First-principles data

GGA-PBEsol gives MoCrO6 (Amm2) (+3.6% biaxial strain in the (001) plane) a lattice constant a of 7.136 Å, a lattice constant b of 5.868 Å, a lattice constant c of 5.436 Å, a density of 3.559 g/cm³, a mean distance to the nearest neighbour of 1.696 Å and a shortest distance from Cr to its first shell of neighbours of 1.583 Å.

PET-MAD-S 1.6 (machine-learned potential) predicts that MgZn3O4 (P3m1) (ε_biax = +1.5% in the (0001) plane) has a volume of 12.0 Å³/atom.

r²SCAN gives Pt2Pd2GeSi3 (Pm) a density of states within about 0.2 eV of the Fermi level of 0.267 states/eV per atom.

PBE+rVV10L gives Hf2N2O (Cmc21) a formation energy of -2.07 eV/atom.

GGA-PBEsol predicts that Zn2Sn2P3As (C2) (ε_biax = +2% in the (010) plane) has a longest distance from P to its first shell of neighbours of 2.541 Å and a strain normal to the (010) plane of -2.096 %.

GGA-PBEsol gives CSi7 (Amm2) (ε_biax = -1.2% in the (100) plane) a density of states within about 0.2 eV of the Fermi level of 0.116 states/eV per atom, an energy relative to the unstrained cell of 3.386 meV/atom and a mean in-plane stress, positive in tension of -2.638 GPa.

In experiments on BN (F-43m), the band gap is 6.4 eV (cubic). HSE03 predicts that c-BN has a computed band gap of 5.53 eV.

GGA-PBEsol gives InGaSeTe (Ima2) (ε_biax = +2% in the (001) plane) a computed band gap of 0.00 eV.

GGA-PBEsol predicts that Co3Ir2Si10 (R-3m) (ε_biax = -0.8% in the (010) plane) has a density of states within about 0.4 eV of the Fermi level of 0.334 states/eV per atom, an energy relative to the unstrained cell of 1.488 meV/atom and a mean in-plane stress, positive in tension of -2.203 GPa.

SevenNet-0 (machine-learned potential) gives HfTiO4 (Pmmn) a volume of 10.7 Å³/atom.

r²SCAN predicts that a two-dimensional (2D) nanosheet of TiSe2 has a work function of 5.41 eV.

revPBE predicts that Ti3CoSi8 (Pm-3m) has a computed band gap of 0.00 eV.

As measured, unstrained SnPSe3 (P21/c) has a band gap of 1.73 eV (single crystal). mBJ gives SnPSe3 (P21/c) (-2% [100] uniaxial strain) a computed band gap of 1.65 eV.

PBE+U predicts that Ca3NiO4F (I4/mcm) has a formation energy of -2.74 eV/atom.

GW (G0W0@PBEsol) predicts that BaSiO3 (Amm2) has a computed band gap of 5.28 eV.

GGA-PBE gives Pb2Si3C2Ge3 (R3m) a computed band gap of 0.00 eV.

GGA-PBE gives KTlF4 (I4/mcm) (remark: doubtful) a hole mass (harmonic mean over directions) of 3.533 m_e.

HSEsol gives a sheet of Sb2Te3 (-1.5% biaxial strain in its plane) a computed band gap of 1.02 eV.

MACE-MPA-0 (machine-learned potential) predicts that Li2AuP (P63/mmc) (ε_biax = +1.2% in the (0001) plane) has a volume of 15.9 Å³/atom.

GGA-PBE predicts that WMo7N8 (P-6m2) ((0001)-plane biaxial strain: +1.6%, cell clamped out of plane) has a mean distance to the nearest neighbour of 2.179 Å, a shortest distance from W to its first shell of neighbours of 2.154 Å and a longest distance from W to its first shell of neighbours of 2.154 Å.

As measured, Si3N4 (hexagonal) has a Young's modulus of 304 GPa. As measured, Si3N4 (β, P63/m) has a shear modulus of 122 GPa. PET-OMat-S (machine-learned potential) predicts that willemite-II Si3N4 (I-43d) has a shear modulus (Hill average) of 162.0 GPa, a Young's modulus (Hill average) of 399.9 GPa, an elastic constant C11 of 392.4 GPa, an elastic constant C12 of 179.5 GPa and an elastic constant C44 of 214.8 GPa.

WC predicts that NbTiO4 (I-4m2) (remark: doubtful: it includes the strain energy of another functional's geometry) has a formation energy of -2.84 eV/atom.

GGA-PBE predicts that CaCdSSe (Pmm2) has a density of 3.571 g/cm³, a mean distance to the nearest neighbour of 2.658 Å, a lattice constant a of 4.395 Å, a lattice constant b of 4.483 Å, a lattice constant c of 6.220 Å and a mean distance from the Ca site to its 4 nearest neighbours of 2.773 Å.

r²SCAN gives TiZr3O8 (P2/m) (same cell size and shape as TiRu3O8) a computed smallest direct gap of 3.611 eV.